Computed values

| compound | method | result |
|---|---|---|
| CH₃CHCH₃ on the θ-CuAl₂(101) surface terminated by Al and Cu | rev-vdW-DF2 | shortest C-Al distance (adsorbate C, surface Al) 2.03 angstrom; r(C–C) within the adsorbate 1.53 angstrom |
| CH₂C(CH₂)NH adsorbate on NiAl(100), Al-terminated | rev-vdW-DF2 | shortest C-Al distance (adsorbate C, surface Al) 2.16 angstrom; shortest N-Al distance (adsorbate N, surface Al) 2.05 angstrom; d(C–H) in the adsorbate 1.09 angstrom; r(C–C) within the adsorbate 1.42 angstrom; d(C–N) in the adsorbate 1.45 angstrom; d(N–H) in the adsorbate 1.03 angstrom |
| CH₃C adsorbate on Ni₂Al₃(101̄1), Al-terminated | rev-vdW-DF2 | shortest C-Al distance (adsorbate C, surface Al) 2.06 angstrom; r(C–C) within the adsorbate 1.56 angstrom; d(C–H) in the adsorbate 1.10 angstrom |
| CO on Al/Cu-terminated η2-CuAl(001) (axis setting b < c < a) | rev-vdW-DF2 | shortest C-Al distance (adsorbate C, surface Al) 2.01 angstrom; d(C–O) in the adsorbate 1.15 angstrom |